Calculated properties

TaNb2Mn3C in Fdd2
functional: DFT (r2SCAN)
density: 9.08 g/cm³
energy relative to competing phases: 6 meV/atom
atomization energy per atom: 5.73 eV/atom
electronic DOS g(EF): 0.42 per eV per atom

LuW5B4 in Pmmm, no spin
functional: DFT (r2SCAN)
density: 15.68 g/cm³
atomization energy per atom: 7.27 eV/atom
electronic DOS g(EF): 0.26 per eV per atom

Hg₃IBr₅ in No. 9
functional: r²SCAN+rVV10
density: 6.38 g/cm³
energy relative to competing phases: 8 meV/atom
atomization energy per atom: 1.73 eV/atom

CoNiSn in No. 194
functional: DFT (r2SCAN)
density: 9.47 g/cm³
energy relative to competing phases: 159 meV/atom
atomization energy per atom: 4.20 eV/atom
electronic DOS g(EF): 0.29 per eV per atom

LiBa₂B₅O₁₀ in No. 11
functional: DFT (r2SCAN)
density: 3.93 g/cm³
energy relative to competing phases: -27 meV/atom
atomization energy per atom: 6.46 eV/atom

KTi₃Cl₆ in No. 148
functional: r²SCAN+rVV10
density: 2.69 g/cm³
energy relative to competing phases: 106 meV/atom
atomization energy per atom: 4.13 eV/atom

Ac₂MnMoO₆ in No. 14
functional: DFT (r2SCAN)
density: 8.50 g/cm³
energy relative to competing phases: 46 meV/atom
atomization energy per atom: 6.19 eV/atom

RbF·2H2O in P4mm
functional: r²SCAN+rVV10
density: 2.70 g/cm³
atomization energy per atom: 3.63 eV/atom

BaMnCoP₂ in No. 123
functional: DFT (r2SCAN)
density: 5.34 g/cm³
energy relative to competing phases: 15 meV/atom
atomization energy per atom: 4.29 eV/atom
electronic DOS g(EF): 0.20 per eV per atom

Sr₂AlTaO₆ in No. 148
functional: DFT-PBE
density: 6.57 g/cm³
energy relative to competing phases: -26 meV/atom
atomization energy per atom: 6.41 eV/atom

matlockite (PbClF)
functional: DFT (r2SCAN)
density: 7.09 g/cm³
energy relative to competing phases: -42 meV/atom
atomization energy per atom: 3.70 eV/atom
experiment: density = 7.05 g/cm³ (matlockite)

Cs₂RbAg₃Sb₂ in No. 166
functional: r²SCAN+rVV10
density: 5.36 g/cm³
energy relative to competing phases: 33 meV/atom
atomization energy per atom: 2.57 eV/atom

B2O3 in C2
functional: DFT-PBE
density: 0.81 g/cm³
energy relative to competing phases: -1444 meV/atom
atomization energy per atom: 6.75 eV/atom
experiment: B2O3 (amorphous): density = 1.8 g/cm³ (ambient conditions); B2O3 (phase not stated): cohesive energy = 3145.7 kJ/mol (298 K, enthalpy of atomisation at 298.15 K)

K₂MnCl₆ in No. 225
functional: DFT (r2SCAN)
density: 2.52 g/cm³
energy relative to competing phases: -80 meV/atom
atomization energy per atom: 3.13 eV/atom
experiment: density = 2.56 g/cm³ (K2PtCl6 type, powder, X-ray density)

Tl3BiCl6 in P42/m
functional: r²SCAN+rVV10
density: 5.92 g/cm³
energy relative to competing phases: 11 meV/atom
atomization energy per atom: 3.00 eV/atom

TiVB₄ in No. 71
functional: DFT (r2SCAN)
density: 4.84 g/cm³
energy relative to competing phases: 6 meV/atom
atomization energy per atom: 6.63 eV/atom
electronic DOS g(EF): 0.29 per eV per atom